First-principles data

RPBE run on pseudomorphic Au on Re(0001) (remark: the same calculation in r2SCAN+rVV10 missed its lab check on wetting) finished: formation energy per atom of monolayer 1 relative to the unstrained bulk metal (negative = wetting) = -0.42 eV, incremental formation energy per atom of layer 2 vs. unstrained bulk metal = -0.01 eV, incremental formation energy per atom of layer 3 vs. unstrained bulk metal = 0.05 eV, change in surface free energy from the first ML at 0 K, with the metal chemical potential set to the bulk metal = -1.01 J/m², adsorption energy per atom of the first monolayer, free-atom reference (positive = exothermic) = 2.88 eV, burial energy per atom of the first monolayer, below the substrate's top layer = 1.64 eV
r²SCAN run on interface between fcc Al(111) and CsCl-type IrAl(110), bottom-up layer order, 13:7 surface-cell ratio, up to 1.1% applied strain, close-packed rows parallel (remark: this method missed its lab check; an idealized interface) finished: work of adhesion between lower Al and upper IrAl = 2.87 J/m²
r²SCAN + a wind-force scattering model run on Al₃Pd₂ [#164], hop of a host Al atom into an adjacent Al vacancy, Al(1a) → Al(2d) jump, d = 3.05 Å, fractional displacement (0.33, 0.67, -0.35) (remark: this method missed its lab check; its sign is often wrong in transition metals) finished: wind effective valence times resistivity, K, with the current parallel to the atomic jump (negative sign for a wind force along the electron flow) = -91 μΩ cm, wind-force parameter K = Z*w ρ for c-axis current (negative when the electron wind pushes the atom along the electron flow) = -79 μΩ cm, electromigration wind-force coefficient K, Z*_wind·ρ, current ⊥ c (negative when the force is along the electron flow) = -98 μΩ cm
rev-vdW-DF2//r²SCAN+rVV10 run on clean wurtzite ZnO(101̄0) surface, etch step COF2(g) → COF (on 1 O and 1 Zn) + F (on 2 Zn) (COF2 breaking its C-F bond), simulation box with 1.34 nm² in-plane area (remark: not checked against measurements; the path starts from an adduct; the saddle covers only a later part of the step) finished: intrinsic activation barrier (referenced to the adsorbed reactants) = 0.16 eV, relative TS energy (separated reactants = 0) = -1.04 eV
CCSD(T)//ωB97X-D3(BJ) run on gas-phase dissociative ionization e⁻ + InMe(nBu) → InMe + nBu⁺ (rearranged) + 2 e⁻ (remark: not checked against measurements) finished: minimum energy thermochemically required for the reaction at 0 K = 8.03 eV
r²SCAN+rVV10//rev-vdW-DF2 run on SiHF adsorbed on Si-terminated tetragonal WSi2(112) (remark: the same calculation in rev-vdW-DF2 missed its lab check; the surface itself rearranges) finished: formation energy (gas-phase references: HF, SiH₄, H₂) = -1.88 eV
ωB97X-D3(BJ) run on gaseous POCl⁺, doublet, cation of: chlorooxophosphorus finished: harmonic frequency ω_1 (of 3 modes, lowest first) = 265 cm^-1, harmonic frequency ω_2 (of 3 modes, lowest first) = 595 cm^-1, harmonic frequency ω_3 (of 3 modes, lowest first) = 1294 cm^-1
r²SCAN+rVV10 run on free-standing (111) slab of nonpolar orthorhombic (Pbcn) ZrO₂ with 3 cation layers, indices defined for lattice constants 5.0, 5.6, 5.2 Å, nothing adsorbed (remark: not checked against measurements; the Pbcn crystal isn't quite a minimum; the film left that phase as it relaxed, and what it became depends on the search) finished: slab energy in excess of the bulk crystal divided by the total area of both surfaces = 1.353 J/m², excess energy over the monoclinic bulk crystal (space group P21/c) = 820.8 meV per cation, absolute vacuum-level difference between the two surfaces = 0.00 eV